First-principles data

Calculations on a single Ru adatom on Co(0001) with 0.25 ML Pt substituted into the top layer with RPBE (remark: the same calculation in r2SCAN+rVV10 missed its lab check on metal adatoms; the added element's arrangement is assumed) yield an adsorption energy relative to the free atom (negative = bound) of -4.143 eV.
Calculations on one Mo adatom on strained Ru(0001) (εxx = εyy = +1.5%) with PBEsol (remark: the same calculation in r2SCAN+rVV10 missed its lab check on metal adatoms) yield an adsorption energy relative to the free atom (negative = bound) of -6.230 eV.
Calculations on a single Ir_ad on clean NiSi(010) (standard Pnma setting, b shorter than a and c) with r²SCAN+rVV10 (remark: this method missed its lab check on metal adatoms; the adatom is metastable, as it's lower once it enters or rearranges the surface; the thin slab distorts; the surface is metastable, as it has a lower form) yield an adsorption energy relative to the free atom (negative = bound) of -8.200 eV.
With r²SCAN+rVV10, we obtain for a single iridium adatom on iridium (111) with ruthenium on a quarter of the top-layer lattice sites (remark: this method missed its lab check on metal adatoms; the added element's arrangement is assumed) an adsorption energy relative to the free atom (negative = bound) of -5.510 eV.